## (010) MoCoNi2Si5 surface (space group Imm2), 3.8 Å film
LDA results
electron work function: 4.71 eV

## PtGaGe (space group F-43m), (110) surface, 10.5 Å film
r²SCAN results
electron work function: 4.81 eV

## (010) η-AuSn4 surface (space group Ccce), 5.9 Å film
GGA-PBEsol results
electron work function: 3.78 eV

## Cs4PtO4, (010) thin film, about 13 Å thick (on the ordered crystal's own axes), with Se for the outermost O
GGA-PBEsol results
electron work function: 3.80 eV

## (11-20) Ti4AuInC2 surface (space group P-6m2), 7.7 Å film
HSE06 results
electron work function: 3.45 eV

## (100) Au3Ag5 surface (space group I-4m2), 4.1 Å film
GGA-PBEsol results
electron work function: 4.80 eV

## PtAuSn4 (space group P4/mmm), (101) surface, 7.6 Å film
AM05 results
electron work function: 3.92 eV

## (010) Ru3Ga2Al surface (space group Cmmm), 6.3 Å film
HSE06 results
electron work function: 4.70 eV

## (001) Nb2O3 surface (space group C2/c), 9.2 Å film
r²SCAN results
electron work function: 4.03 eV

## (100) SrPdIn4 surface (space group P21/m), 13.2 Å film
HSE06 results
electron work function: 3.46 eV

## (0001) EuCd2Sb2 surface (space group P-3m1), 14.9 Å film
GGA-PBEsol results
electron work function: 3.79 eV

## Nb2Mo2CN3 (space group P2/m), (110) surface, 12.7 Å film
HSE06 results
electron work function: 3.62 eV